First-principles data

CaMg2As2 (space group P-3m1) by DFT-HSE06 => computed energy gap 1.89 eV
MoO4Pb (space group I41/amd, tetragonal) by DFT-r2SCAN => electron Fröhlich coupling constant α 4.76, large electron polaron binding energy 168.7 meV, hole Fröhlich coupling constant α 3.64, Eb of the large hole polaron 127.1 meV, clamped-ion dielectric constant ε∞ for polaron modeling 4.13, static dielectric constant used in the polaron calculation 23.8
Lu2Se4Zn (space group Fd-3m, cubic) by r2SCAN, of the electrons alone, at long wavelengths => optical birefringence 0.000, n 2.631
Bi2ClO4Y (space group P4/mmm, tetragonal) by DFT-r2SCAN (remark: without LO-TO splitting) => ω_max(Γ) 549 cm^-1